DFT results

GaAl3SbAs3 in Amm2; GGA-PBEsol; longitudinal sound speed in the polycrystalline material: 5.149 km/s; isotropic aggregate V_S: 2.903 km/s; Debye characteristic temperature from elastic data: 331.4 K